{"compound": "AuCuGa2Te4", "space_group": "I-42m, #121", "method": "WC", "K0 [GPa]": 56}
{"compound": "stannite Ag2ZnSiS4", "method": "PET-OMAD-S (machine-learned potential)", "K0 [GPa]": 70}
{"compound": "ordered Cd0.2Mg0.4Zn0.4S0.4Te0.6", "space_group": "Cm, #8", "method": "PET-OMAD-S+D3(BJ) (machine-learned potential)", "K0 [GPa]": 52}
{"compound": "Na2MnSnCl6", "space_group": "R3, #146", "method": "HISS", "K0 [GPa]": 30}
{"compound": "Na3NbSe4", "space_group": "I-43m", "method": "GGA-PBEsol", "K0 [GPa]": 23}
{"compound": "PdTeIBr", "space_group": "P21/m", "method": "rVV10", "K0 [GPa]": 29}
{"compound": "WMoSi2", "space_group": "Imm2", "method": "GGA-PBEsol", "K0 [GPa]": 223}
{"compound": "Ta3W2V", "space_group": "P4/mmm, #123", "method": "GGA-PBEsol", "K0 [GPa]": 238}
{"compound": "MgHg2S3", "space_group": "Cmc21, #36", "method": "GGA-PBEsol", "K0 [GPa]": 59}
{"compound": "ScZrIr2", "space_group": "Cmmm, #65", "method": "GGA-PBEsol", "K0 [GPa]": 195}
{"compound": "ordered Al1.5Ga0.5O3", "space_group": "Cm, #8", "method": "GGA-PBEsol", "K0 [GPa]": 187}
{"compound": "BaMnSi", "space_group": "P4/nmm, #129", "method": "rVV10", "K0 [GPa]": 30}
{"compound": "In2TeMoO8", "space_group": "Cmmm, #65", "method": "GGA-PBEsol", "K0 [GPa]": 156}
{"compound": "BaCaBiF", "space_group": "P4/nmm, #129", "method": "GGA-PBEsol", "K0 [GPa]": 33}
{"compound": "RuPdSi", "space_group": "F-43m, #216", "method": "PET-OMat-S (machine-learned potential)", "K0 [GPa]": 185}
{"compound": "PbSiGe2", "space_group": "Pmm2, #25", "method": "GAM", "K0 [GPa]": 44}
{"compound": "HfPdCuSn", "space_group": "F-43m", "method": "PET-MAD-S 1.6 (machine-learned potential)", "K0 [GPa]": 134}
{"compound": "Zr3AlC", "space_group": "Pm-3m, #221", "method": "N12", "K0 [GPa]": 148}
{"compound": "ordered CoAl0.75Ga0.25Ge", "space_group": "I4mm, #107", "method": "PET-OMat-S (machine-learned potential)", "K0 [GPa]": 118}
{"compound": "Zn6SSeTe4", "space_group": "P3m1, #156", "method": "GGA-PBEsol", "K0 [GPa]": 55}
{"compound": "ordered AgIn0.5Ga0.5Se2", "space_group": "I-42m, #121", "method": "GGA-PBEsol", "K0 [GPa]": 57}
{"compound": "CuAgIn2Se2Te2", "space_group": "P1, #1", "method": "PET-OMat-S (machine-learned potential)", "K0 [GPa]": 44}
{"compound": "YCuRh2C", "space_group": "P4/mmm, #123", "method": "GGA-PBEsol", "K0 [GPa]": 189}
{"compound": "Mg2SbN", "space_group": "R-3m, #166", "method": "GGA-PBEsol", "K0 [GPa]": 78}
{"compound": "Ba10CaLa", "space_group": "I4/mmm, #139", "method": "PET-MAD-S 1.6 (machine-learned potential)", "K0 [GPa]": 10}
{"compound": "AgCs2GaF6", "space_group": "P-3m1, #164", "method": "GGA-PBEsol", "K0 [GPa]": 15}
{"compound": "Ni2AuCu", "space_group": "P4/mmm", "method": "EAM (force field)", "K0 [GPa]": 125}
{"compound": "W3Cr5", "space_group": "P4/mmm", "method": "PET-OMat-S (machine-learned potential)", "K0 [GPa]": 253}
{"compound": "Zn2GaPN4", "space_group": "I-4, #82", "method": "GGA-PBEsol", "K0 [GPa]": 195}
{"compound": "ordered Ba0.5Ca0.5PtO3", "space_group": "Amm2, #38", "method": "GGA-PBEsol", "K0 [GPa]": 153}
{"compound": "Al6AsN5", "space_group": "P31m", "method": "GGA-PBEsol", "K0 [GPa]": 166}
{"compound": "LiCa2AsO", "space_group": "P4/mmm, #123", "method": "GGA-PBEsol", "K0 [GPa]": 68}